crystal  space group  method  result
YAu2Al2  P4/nmm  r2SCAN  enthalpy of formation -0.79 eV atom⁻¹
CsLuMg6S8  R-3m  HSE06  mean atomic volume 24.1 Å^3/atom